{"compound": "KSb2(PO4)(SO4)2", "space_group": "P-1, No. 2", "method": "r2SCAN meta-GGA", "dE_g/dP [meV/GPa]": 20.6, "computed band-gap deformation potential dE_g/d ln V [eV]": -0.57, "computed direct-gap volume deformation potential aV [eV]": -0.67, "B [GPa]": 27.8}
{"compound": "BaAsF5", "space_group": "P-1, No. 2", "method": "r2SCAN meta-GGA", "bulk modulus B [GPa]": 33}
{"compound": "Ca2InGa6", "space_group": "P-3m1, No. 164", "method": "r2SCAN meta-GGA", "lightness (L*)": 87, "CIELAB a*": 1, "CIE 1976 b* coordinate": 4, "C*ab": 4}
{"compound": "C2H9Cl2NNiO4", "space_group": "P2_1, No. 4", "method": "r2SCAN+U+rVV10", "mean N Bader volume [Å³]": 12.3, "mean H Bader volume [Å³]": 2.9, "mean Ni Bader volume [Å³]": 9.3, "mean C Bader volume [Å³]": 6.5, "mean O Bader volume [Å³]": 15.4, "mean Cl Bader volume [Å³]": 28.8}
{"compound": "Mg2ZnAl3", "space_group": "R-3m, No. 166", "method": "r2SCAN meta-GGA", "reflectivity at 450 nm [%]": 84, "reflectivity at 550 nm [%]": 82, "reflectivity at 633 nm [%]": 80, "reflectivity at 650 nm [%]": 80}
{"compound": "CsOH", "space_group": "Pnma, No. 62", "method": "r2SCAN meta-GGA", "effective mass of electrons [mₑ]": 0.64}
{"compound": "KFePO4", "space_group": "P2_1/c, No. 14", "method": "r2SCAN+U", "ΔE_hull [meV/atom]": 0.0, "density ρ [g/cm3]": 3.06}
{"compound": "Nd2Mn3Cu9P7", "space_group": "P-6, No. 174", "method": "r2SCAN meta-GGA", "Nd 5d partial density of states at the Fermi level per eV per Nd atom": 0.15, "Mn 3d partial density of states at the Fermi level per eV per Mn atom": 0.12, "Cu 3d partial density of states at the Fermi level per eV per Cu atom": 0.037, "P 3p partial density of states at the Fermi level per eV per P atom": 0.098}
{"compound": "Ga3Te3I", "space_group": "Pnma, No. 62", "method": "r2SCAN+rVV10", "occupied Te 5p band center relative to the valence band maximum [eV]": -2.39, "occupation n_5p per I atom": 5.3, "occupied I 5p band center relative to the valence band maximum [eV]": -1.80}
{"compound": "Ag2VF6", "space_group": "P2_1/c, No. 14", "method": "r2SCAN+U", "conduction-band effective mass at 2° from the normal to the (001) plane [mₑ]": 10, "effective electron mass at 2° to the a direction [mₑ]": 21}
{"compound": "KNiGa2(PO4)3·2H2O", "space_group": "C2/c, No. 15", "method": "r2SCAN+U", "G [GPa]": 34.9, "Young modulus [GPa]": 90.9, "Poisson's ratio ν": 0.30, "density ρ [g/cm3]": 3.28, "B [GPa]": 76.3, "A^U": 0.54, "observed": "KNiGa2(PO4)3(H2O)2 (monoclinic): density 3.286 g/cm³ (150 K, calculated from X-ray cell)"}
{"compound": "Na2CaVCl6", "space_group": "R3, No. 146", "method": "HSE06 hybrid DFT", "computed direct gap Eg^dir [eV]": 4.41}
{"compound": "RbNaCd2Sb2", "space_group": "P-3m1", "method": "r2SCAN+rVV10", "density of states at the Fermi level with spin-orbit coupling [per eV per atom]": 0.008}
{"compound": "CeAm2P3", "space_group": "Immm, No. 71", "method": "r2SCAN+rVV10", "density of states at the Fermi level with spin-orbit coupling [per eV per atom]": 1.78}
{"compound": "Na3In3HfS8", "space_group": "R-3m, No. 166", "method": "r2SCAN meta-GGA", "formation enthalpy [eV/atom]": -1.23}
{"compound": "La2TaMoN5", "space_group": "P21", "method": "r2SCAN meta-GGA", "nearest-neighbour Mo–N distance [Å]": 1.85, "nearest-neighbour Ta–N distance [Å]": 1.95, "nearest-neighbour La–N distance [Å]": 2.39}
{"compound": "ZnSnSbP", "space_group": "I2_12_12_1, No. 24", "method": "r2SCAN+rVV10", "bulk modulus B [GPa]": 60}
{"compound": "Al2Se2ICl", "space_group": "Cm, No. 8", "method": "r2SCAN+rVV10", "density-of-states mass of conduction electrons [mₑ]": 1.8, "effective density of states in the conduction band at 300 K [cm⁻³]": 6e+19, "energy separation between the two lowest conduction bands [eV]": 0.58, "valence-band hole effective mass [mₑ]": 0.83, "hole density-of-states effective mass [mₑ]": 3.2, "effective valence band density of states (300 K) [cm⁻³]": 1.4e+20}
{"compound": "Eu2Fe2Ge2C", "space_group": "C2/m", "method": "r2SCAN meta-GGA", "mean Eu Bader volume [Å³]": 19.1, "mean Fe Bader volume [Å³]": 13.8, "mean Ge Bader volume [Å³]": 23.5, "mean C Bader volume [Å³]": 14.1}
{"compound": "Y2Pt2Si3", "space_group": "Cmcm", "method": "r2SCAN meta-GGA", "mean Bader charge on yttrium atoms [e]": 1.68, "mean Bader charge on platinum atoms [e]": -1.28, "mean Bader charge on silicon atoms [e]": -0.27}
{"compound": "Na4Np3TcN8", "space_group": "R-3m, No. 166", "method": "r2SCAN meta-GGA", "cell volume per atom [A^3/atom]": 13.7}
{"compound": "Ba5Bi2OTe", "space_group": "P4/mmm, No. 123", "method": "r2SCAN+rVV10", "nearest-neighbour Ba–O distance [Å]": 2.61, "nearest-neighbour Ba–Te distance [Å]": 3.35, "nearest-neighbour Ba–Bi distance [Å]": 3.71}
{"compound": "Y3Al3Sn2", "space_group": "Cmcm, No. 63", "method": "r2SCAN meta-GGA", "ε″ (interband, 0.5 eV)": 60, "ε″ (interband, 0.75 eV)": 49, "ε″ (interband, 1 eV)": 32, "ε″ (interband, 1.25 eV)": 26, "ε″ (interband, 1.5 eV)": 20, "ε″ (interband, 2 eV)": 20}
{"compound": "C15 ScFe2", "method": "r2SCAN meta-GGA", "bulk modulus B [GPa]": 113}
{"compound": "BaIn2ThCl8", "space_group": "Pmmm, No. 47", "method": "r2SCAN+rVV10", "hole effective mass along the b axis [mₑ]": 0.85, "hole effective mass along the a axis [mₑ]": 1.8, "m*h,∥c [mₑ]": 2.5}
{"compound": "WPtAu", "space_group": "P4/nmm, No. 129", "method": "r2SCAN meta-GGA", "absorptive part ε2 of the interband dielectric function averaged from 800 to 2500 nm": 47}
{"compound": "C6H9IS3", "space_group": "P-1, No. 2", "method": "r2SCAN+rVV10", "hole effective mass at 2° from the b axis [mₑ]": 4.7, "hole effective mass at 4° from the a* axis [mₑ]": 36}
{"compound": "BaPtGeSi2", "space_group": "I4mm, No. 107", "method": "r2SCAN meta-GGA", "lightness (L*)": 73, "CIELAB a*": 2, "CIE 1976 b* coordinate": -2, "C*ab": 3}
{"compound": "La2NiRu3", "space_group": "R-3m, No. 166", "method": "r2SCAN meta-GGA", "bulk modulus B [GPa]": 141}
{"compound": "NH4ZrF5·H2O", "space_group": "P21/c", "method": "r2SCAN+rVV10", "elastic stiffness constant C11 [GPa]": 109, "elastic stiffness constant C12 [GPa]": 24.1, "elastic stiffness constant C13 [GPa]": 25.7, "elastic stiffness constant C22 [GPa]": 67.5, "elastic stiffness constant C23 [GPa]": 28.8, "elastic stiffness constant C33 [GPa]": 34.7}
{"compound": "Ba7BiSe5", "space_group": "Cmcm", "method": "r2SCAN+rVV10", "mean Bader charge on barium atoms [e]": 1.33, "mean Bader charge on bismuth atoms [e]": -1.87, "mean Bader charge on selenium atoms [e]": -1.46}
{"compound": "CuMg2Cl6", "space_group": "C2/m, No. 12", "method": "r2SCAN+U+rVV10", "Néel temperature [K]": 5.1, "mean-field critical temperature [K]": 18, "Weiss temperature [K]": 13, "width of the magnon spectrum [meV]": 19, "largest spin-wave velocity [km s⁻¹]": 1.6}